Calculations on Rh$_{2}$Mo$_{3}$O$_{12}$ (space group Cmmm, no. 65) with r2SCAN+U (remark: the magnetic order is undecided) yield a net magnetic moment μ of 0.0 μB per atom.

With r²SCAN, we obtain for Fe$_{2}$Co (space group P-3m1, no. 164) an average vacancy-set energy of 1.88 eV.

Calculations on Zr$_{5}$AgIn$_{2}$ (space group I4/mcm, no. 140) with r²SCAN yield a net magnetic moment μ of 0.4 μB per atom.

Calculations on Sr$_{19}$SiO$_{20}$ (space group P2$_{1}$, no. 4) with r²SCAN yield a density ρ of 4.86 g/cm^3, a signed distance to the hull of all other phases (positive above) of 87 meV atom⁻¹ and a crystal binding energy relative to isolated atoms of 5.28 eV/atom.

Calculations on KNaS4 (space group I-42d) with r2SCAN+rVV10 yield a bulk elastic modulus of 21 GPa.

Calculations on a (20-21) slab of Ba$_{2}$Cu$_{3}$Si (space group P6/mmm, no. 191) with r²SCAN yield a WF of 2.9 eV.

With r²SCAN, we obtain for ordered Hf$_{0.25}$Zr$_{0.75}$O$_{2}$ (space group P-1, no. 2) a bulk elastic modulus of 193 GPa.

With r2SCAN+rVV10, we obtain for full-Heusler Ru$_{2}$TiSi a formation energy of -1.0 eV/atom.

Calculations on CaY2Rh2GeSi2 (space group Cmcm) with r²SCAN yield a density ρ of 5.84 g/cm^3, a signed distance to the hull of all other phases (positive above) of 47 meV atom⁻¹, a crystal binding energy relative to isolated atoms of 5.31 eV/atom and a Fermi-level density of states of 0.50 per eV per atom.

Calculations on Mg$_{5}$Zn$_{4}$O$_{9}$ (space group Cmc2$_{1}$, no. 36) with r²SCAN yield a shear modulus of elasticity of 47 GPa and a modulus of elasticity of 126 GPa.

Calculations on Ni$_{7}$CuGeSi$_{3}$ (space group Pm, no. 6) with r²SCAN yield a density ρ of 7.94 g/cm^3, a signed distance to the hull of all other phases (positive above) of 39 meV atom⁻¹, a crystal binding energy relative to isolated atoms of 4.93 eV/atom and a Fermi-level density of states of 0.43 per eV per atom.

With r²SCAN, we obtain for oxygen in an interstitial position in Hf$_{2}$AsTe (space group P6$_{3}$/mmc, no. 194) a binding energy E$_{b}$ of one inserted O atom of 3.05 eV, a volume occupied by a single inserted O atom of 11.0 Å³ and a change in the cell's net magnetic moment due to a single oxygen interstitial of 0.00 Bohr magnetons.

With r²SCAN, we obtain for Cs$_{2}$ZnHf$_{5}$N$_{8}$ (space group P2/m, no. 10) a bulk elastic modulus of 151 GPa.

With r²SCAN, we obtain for B$_{9}$C$_{3}$N$_{8}$ (space group Pm, no. 6) a net magnetic moment μ of 0.0 μB per atom.

With r2SCAN+rVV10, we obtain for LiInSiTe$_{4}$ (space group P222$_{1}$, no. 17) a shear modulus of elasticity of 11 GPa and a modulus of elasticity of 30 GPa.

With r2SCAN+U, we obtain for Cs$_{3}$TlMo$_{2}$(SO$_{4}$)$_{6}$ (space group P-3, no. 147) a theoretical fundamental gap including spin–orbit effects of 2.19 eV.

With r²SCAN, we obtain for Mg3ZnO4 (space group I4/mmm) a density ρ of 4.48 g/cm^3, a signed distance to the hull of all other phases (positive above) of 22 meV atom⁻¹ and a crystal binding energy relative to isolated atoms of 4.86 eV/atom.

With r²SCAN, we obtain for Ni$_{2}$ZrSb (space group Pmma, no. 51) (remark: the magnetic order is undecided) a max. atomic moment of 0.29 Bohr magnetons, a μ$_{0M}$ of 0.07 T, an absolute DOS spin polarization at E$_{F}$ of 26 % and an energy gain of the FM state over the most stable alternative spin configuration of 1 meV per magnetic atom.

With r²SCAN, we obtain for Cu12K3RbSe8 (space group R-3m, rhombohedral) a formation energy of -0.5 eV/atom.

Calculations on NiPtTe$_{2}$ (space group R3m, no. 160) with r2SCAN+rVV10 yield a bulk elastic modulus of 64 GPa.

Calculations on Zn$_{2}$Be$_{3}$Te$_{5}$ (space group Cmc2$_{1}$, no. 36) with r²SCAN yield a density ρ of 5.29 g/cm^3, a signed distance to the hull of all other phases (positive above) of 27 meV atom⁻¹ and a crystal binding energy relative to isolated atoms of 3.05 eV/atom.

Calculations on a (11-23) slab of In$_{4}$ZrS$_{8}$ (space group R3m, no. 160) with r2SCAN+rVV10 yield a surface energy per unit area of 0.5 J/m².

With r²SCAN, we obtain for Ta$_{2}$GaN (space group P6$_{3}$/mmc, no. 194) a density ρ of 13.59 g/cm^3, a signed distance to the hull of all other phases (positive above) of 132 meV atom⁻¹, a crystal binding energy relative to isolated atoms of 6.60 eV/atom and a Fermi-level density of states of 0.29 per eV per atom.

With r2SCAN+rVV10, we obtain for Cs$_{2}$La$_{3}$Ga$_{5}$Si$_{4}$ (space group C2/m, no. 12) a formation energy of -0.5 eV/atom.